Simulation summary

Formula & Space group & System & Functional & Remark & Result \\
\hline
molybdenum monoarsenide (MoAs) & P6₃/mmc, No. 194 & neutral vacancy on the As sublattice (V_As), 32 atoms/cell & r2SCAN & - & density of states within about 0.4 eV of the Fermi level 0.545 states/eV per atom \\
Li2ZrRh4Bi & R-3m & - & LDA & - & density of states within about 0.4 eV of the Fermi level 0.338 states/eV per atom \\
CoMnGe₂ & P6/mmm, No. 191 & - & PBEsol & - & density of states within about 0.4 eV of the Fermi level 0.673 states/eV per atom; spin polarisation near the Fermi level 11.30 %; largest spin moment on one atom 1.734 μB \\
W₃NbS₅Se₃ & Cm, No. 8 & neutral Se-on-S antisite defect (Se_S) (site 2 of 5), 24 atoms/cell & rev-vdW-DF2 & doubtful & density of states within about 0.4 eV of the Fermi level 0.253 states/eV per atom \\
D022 vanadium trialuminide & - & Si at the Al position (Si_Al) (site 1 of 2), sublattice concentration 1/27 & PBE & - & density of states within about 0.4 eV of the Fermi level 0.319 states/eV per atom \\
NbW3S8 & Pmm2 & neutral S vacancy (site 1 of 4), 24-atom cell & GFN1-xTB (tight binding) & - & density of states within about 0.4 eV of the Fermi level 0.342 states/eV per atom \\
AuPt₇ & Fm3̄m, No. 225 & neutral vacancy on the Au sublattice (V_Au), 32 atoms/cell & r2SCAN & - & density of states within about 0.4 eV of the Fermi level 1.200 states/eV per atom \\
β-Sn & I41/amd & Pb substituting for Sn, 12.5% Pb & revPBE & - & density of states within about 0.4 eV of the Fermi level 0.503 states/eV per atom \\
RuCo₃Nb₂Ti₂ & Fmmm, No. 69 & - & WC & - & density of states within about 0.4 eV of the Fermi level 0.946 states/eV per atom; spin polarisation near the Fermi level 18.89 %; largest spin moment on one atom 1.190 μB \\
Nb₂S₃Se & P3m1, No. 156 & neutral vacancy on the Se sublattice (V_Se) (site 2 of 2), 36 atoms/cell & r2SCAN+D3(BJ) & doubtful & density of states within about 0.4 eV of the Fermi level 0.608 states/eV per atom \\
ε-titanium hydride & I4/mmm, No. 139 & O at the H position (O_H), 25% O doping & r2SCAN & - & density of states within about 0.4 eV of the Fermi level 0.368 states/eV per atom \\
Fe7Ru & P-6m2 & - & r2SCAN & doubtful & density of states within about 0.4 eV of the Fermi level 1.187 states/eV per atom \\
MoTaSe₃Te & P3m1, No. 156 & Sb at the Te position (Sb_Te), sublattice concentration 1/4 & PBE & - & density of states within about 0.4 eV of the Fermi level 0.402 states/eV per atom \\
Pt₂Pd₄La₉ & P1, No. 1 & - & PBEsol & - & density of states within about 0.4 eV of the Fermi level 1.010 states/eV per atom; energy of mixing from La3Pt2 and La3Pd2 in the R-3 structure -2.004 meV/atom \\
SnPb₇Pt₂ & Cm, No. 8 & - & PBE & - & density of states within about 0.4 eV of the Fermi level 0.502 states/eV per atom \\
GeSi3C & P1 & S substituting for C (next to 3 Ge and 1 Si), 1 in 6 & PBEsol & - & density of states within about 0.4 eV of the Fermi level 0.144 states/eV per atom \\